- (101) surface of α-cristobalite SiO2 with 4.9 Q³ silanols/nm², band of the symmetric C-H stretch of CH3 bonded to O (3 modes per cell) at the reacting site before the step O-Hf(OMe)3* + H2O → O-Hf(OH)(OMe)2* + MeOH (earlier: Hf(OMe)4 monomer binds at O-H and loses OMe as MeOH), slab model with a cell area of 1.6 nm²: r2SCAN+rVV10 (remark: not checked against measurements) out-of-plane IR intensity per cell 82 km/mol
- (0001) face of beta-Si3N4 carrying 6.0 NH2 sites and 6.0 NH sites per nm², band of the rock of NH2 bonded to Si (6 modes per cell) at the reacting site before the step N-H* + HfBr4 → N-HfBr3* + HBr, slab model with a cell area of 1.5 nm²: r2SCAN+rVV10 (remark: not checked against measurements) out-of-plane IR intensity per cell 15 km/mol
- hydroxylated (-111) surface of monoclinic HfO2 with 2.3 terminal OH/nm² and 2.3 bridging OH/nm², band of the Hf-O stretch of OH bonded to Hf (one mode per cell) at the reacting site before the step O-H* + TaCl5 → O-TaCl4* + HCl, slab model with a cell area of 1.3 nm²: PBEsol (remark: not checked against measurements; less sure, as it couples to atoms that were held; rough, from few k-points) total in-plane IR intensity per cell (both components added) 28 km/mol